formula	symmetry	system	functional	remark	formation energy [eV]
W6IrCo	Pm-3	neutral Ir-on-W antisite, 32-atom cell, from the pure elements	PBEsol	-	-0.31
monoclinic Ge6SSeTe4	Pm, #6	neutral Se-on-Ge antisite (next to 1 S), pure-element reservoirs, 24-atom supercell	PET-OMAD-S (machine-learned potential)	-	0.62
Mn$_{4}$AlGe	Pmc2$_{1}$, No. 26	neutral Mn-on-Al antisite defect, 24-atom supercell, elemental reference states	PET-OMat-S (machine-learned potential)	-	0.50
InSb$_{2}$Se	-	neutral Se-on-In antisite defect in a sheet, 36-atom supercell, elemental reference states	BLYP	doubtful: it includes the strain energy of another functional's geometry	1.47
HfSnSSe3	P3m1	neutral S-on-Se antisite (site 1 of 6), 36-atom cell, from the pure elements	r²SCAN+D3(BJ)	-	-0.25
BaYCo4P4	P4/mmm	neutral N interstitial, 40-atom cell, from the pure elements	LDA	doubtful: it includes the strain energy of another functional's geometry	-0.63
AlBrI$_{2}$	Cm, No. 8	neutral Al self-interstitial, 36-atom supercell, elemental reference states	LDA	doubtful: it includes the strain energy of another functional's geometry	2.03
CsRbCdHgSb$_{2}$	P3m1, No. 156	neutral Rb vacancy, 24-atom supercell, elemental reference states	r2SCAN	-	2.43